Calculated properties

SCAN+rVV10 run on trigonal Hf2ZrCN2 in P3m1 finished: heat of formation = -1.76 eV atom⁻¹
LDA run on Ag8TeF6 in R-3 (remark: doubtful: it includes the strain energy of another functional's geometry) finished: heat of formation = -0.85 eV atom⁻¹
r²SCAN+SOC run on tetragonal Th4N4BrF3 in I4mm finished: heat of formation = -2.74 eV atom⁻¹
r2SCAN run on tetragonal NaCuHgSiS4 in I-4 finished: heat of formation = -0.69 eV atom⁻¹
HSE06 run on tetragonal IrCuGa4 in I422 (remark: doubtful: it includes the strain energy of another functional's geometry) finished: heat of formation = -0.29 eV atom⁻¹
PBEsol run on VNb2C2 in Immm finished: heat of formation = -0.56 eV atom⁻¹
r2SCAN run on triclinic ZrTiS4 in P-1 finished: heat of formation = -1.55 eV atom⁻¹
SevenNet-l3i5 (machine-learned potential) run on CsNdS2 in R-3m finished: heat of formation = -1.83 eV atom⁻¹
r2SCAN run on trigonal LiAgCu in P3m1 finished: heat of formation = 0.04 eV atom⁻¹
LDA run on RbNaSe in P4/nmm (remark: doubtful: it includes the strain energy of another functional's geometry) finished: heat of formation = -1.12 eV atom⁻¹
LDA run on tetragonal Sr2Cu in I4/mmm finished: heat of formation = 0.04 eV atom⁻¹
PET-OMat-S (machine-learned potential) run on tetragonal HfNiSi in P4/nmm finished: heat of formation = -0.81 eV atom⁻¹